Simulation summary

Task: estimate the r²SCAN+rVV10 result for Ge2C (110) (space group I41/amd) (14.7 Å thick film) (remark: doubtful: it includes the strain energy of another functional's geometry).
Answer: E_surf 1.5 J m-2

Task: estimate the r²SCAN+D3(BJ) result for Ga substituting for Nb in Li3NbO4 (space group I-43m) (1 in 4).
Answer: M_tot per cell 2 μB and maximum local spin moment 0.569 μB

Task: estimate the r2SCAN result for a neutral V-on-Hf antisite (next to 1 C and 5 N) in Hf3VCN3 (space group Amm2) (32-atom cell) (remark: doubtful).
Answer: density of states within about 0.4 eV of the Fermi energy 0.274 states/eV per atom, M_tot per cell 9.44 μB and maximum local spin moment 1.966 μB

Task: estimate the r2SCAN result for the (10-10) surface of Sr6PtBi2 (space group P-62m) (22.9 Å film).
Answer: E_vac − E_F 2.4 eV

Q: What does PBEsol give for Ba2Pd6SnP (space group R-3m) (remark: doubtful: the average over energy may be far from the value at the Fermi level itself, and can even change the other way)?
A: The density of states within about 0.4 eV of the Fermi energy is 0.399 states/eV per atom.

Q: What does HSE06 give for Ta_{Sr} in tetragonal SrHfO3 (space group I4/mcm) (1 out of 8)?
A: The calculated max. energy gap near E_F is 3.597 eV, the calculated energy gap between occupied and unoccupied states is 1.658 eV, the M_tot per cell is 3 μB and the maximum local spin moment is 1.891 μB.
When undoped SrHfO3 (cubic perovskite, Pm-3m) is measured, the band gap is 6.1 eV.

Q: What does PBEsol give for Cu8Au (space group Immm)?
A: The density of states within about 0.4 eV of the Fermi energy is 0.292 states/eV per atom.

Q: What does PBEsol give for neutral H_{i} in Ca2PdIn (space group P4/mmm) (supercell of 32 atoms)?
A: The density of states within about 0.4 eV of the Fermi energy is 0.512 states/eV per atom.

Q: What does HSE06 give for NiPt5Al2 (space group I4/mmm)?
A: The E_form is -0.9 eV per atom.

Q: What does PBEsol give for neutral Pt_{Al} in HfPtAl (space group P31m) (27-atom supercell, referenced to the pure elements)?
A: The energy of formation is -0.2 eV.

Task: estimate the HSE06 result for Ta2SnO6 (space group C2/m).
Answer: calculated band-gap energy 3.4 eV

Q: What does r²SCAN+SOC give for TaZn8 (100) (space group I4/mmm) (4.1 Å thick film) (remark: doubtful: it includes the strain energy of another functional's geometry)?
A: The E_surf is 1.2 J m-2.

Q: What does r²SCAN+SOC give for neutral Y_{Sr} in SrMg2Y (space group P4/mmm) (supercell of 32 atoms)?
A: The density of states within about 0.4 eV of the Fermi energy is 0.899 states/eV per atom.

Q: What does HSE06 give for Ag4Cl2IBr (space group I-4)?
A: The calculated band-gap energy is 2.4 eV.

Task: estimate the PBEsol result for Mg2YAu2 (space group I4/mmm) (remark: without LO-TO splitting).
Answer: highest phonon wavenumber at q = 0 (without LO–TO splitting) 334 1/cm

Task: estimate the PET-OMat-S (machine-learned potential) result for Nb_{Sn} in MgGa2SnN4 (space group I-42m) (1 out of 4).
Answer: substitutional energy -2.1 eV

Q: What does rev-vdW-DF2 give for neutral Zr_{At} in ZrVAt6 (space group P-31m) (supercell of 24 atoms)?
A: The M_tot per cell is 7.996 μB and the maximum local spin moment is 2.487 μB.

Task: estimate the AM05 result for I substituting for Se in MgAgSe2O6 (space group C2/m) (1 in 6) (remark: doubtful: it includes the strain energy of another functional's geometry).
Answer: substitutional energy 1.6 eV

Q: What does HSE03 give for Mg2NiBr6 (space group C2/m)?
A: The maximum local spin moment is 1.643 μB.

Q: What does r²SCAN+rVV10 give for TiMoS2Se2 (space group Pm)?
A: The E_form is -1.1 eV per atom.

Q: What does HSE06 give for MnPt5 (space group Cmmm) (remark: doubtful: it includes the strain energy of another functional's geometry)?
A: The E_form is -0.4 eV per atom.

Task: estimate the r2SCAN result for neutral V_{Si} in MoSi (space group P4/nmm) (supercell of 32 atoms).
Answer: mean outward relaxation of the nearest neighbours around the defect -0.028 Å and greatest distance moved by any host atom 0.172 Å

Task: estimate the WC result for a (0001) film of FeCo4 (about 8 Å thick ({111} on the underlying cubic axes), with Pt for the outermost Co).
Answer: net magnetization 1.6 μB per atom

Task: estimate the PBEsol result for Sb3Te2 (space group R-3m).
Answer: E_form 0.0 eV per atom

Task: estimate the HSE06 result for Ti3Te (space group P1).
Answer: density of states within about 0.4 eV of the Fermi energy 0.540 states/eV per atom

Task: estimate the PET-OMat-S (machine-learned potential) result for YMoN3 (space group P21/m).
Answer: lowest Γ-point phonon frequency excluding acoustic modes (imaginary reported as negative) 77.37 1/cm

Q: What does PBEsol give for Ca2Au2AsSb (11-20) (space group P3m1) (4.5 Å thick film)?
A: The mean NN distance is 2.712 Å, the geometric slab thickness excluding atomic radii is 3.659 Å and the shortest nearest-neighbor distance is 2.602 Å.

Q: What does r²SCAN+SOC give for SrAgGa6 (space group P4/mmm)?
A: The E_form is -0.3 eV per atom.

Task: estimate the PBEsol result for Nb4WSi3 (100) (space group I4/mcm) (9.9 Å thick film).
Answer: density of states within about 0.2 eV of the Fermi energy 0.742 states/eV per atom

Task: estimate the r²SCAN+rVV10+SOC result for YAgSe2 (001) (space group P212121) (20.4 Å thick film).
Answer: calculated direct band gap 1.617 eV

Q: What does PBEsol give for Sc5Ag4Zn (101) (space group P4/mmm) (6.6 Å thick film) (remark: doubtful)?
A: The density of states within about 0.2 eV of the Fermi energy is 1.199 states/eV per atom.

Q: What does HSE06 give for RuNi2Cu (11-20) (space group P-6m2) (7.7 Å thick film)?
A: The E_vac − E_F is 4.6 eV.